Simulation summary

[MACE-MPA-0 (machine-learned potential)] Sc2AgGa3 (P3m1, trigonal), lattice parameters set to Sc2CuGa3 values (remark: without LO-TO splitting): maximum zone-center phonon frequency (no LO-TO splitting) = 254 cm-1
[HSE] Cs2SrF4 (I4/mmm, tetragonal), at a pressure of 4 GPa (remark: without LO-TO splitting): maximum zone-center phonon frequency (no LO-TO splitting) = 428 cm-1
[HSE] ordered Mg0.2Cd0.8S (R3m, rhombohedral), (11-20) plane strained biaxially by -3.6%, remaining dimensions unchanged (remark: without LO-TO splitting): maximum zone-center phonon frequency (no LO-TO splitting) = 405 cm-1
[rVV10] arsenic trisulfide (As2S3) (Pnma, orthorhombic) (remark: without LO-TO splitting): maximum zone-center phonon frequency (no LO-TO splitting) = 365 cm-1